Computed values

formula, space group, theory, average imaginary part of the interband relative permittivity (800–2500 nm)
RhIrZn4Ge2, "P-6m2, #187", r2SCAN, 12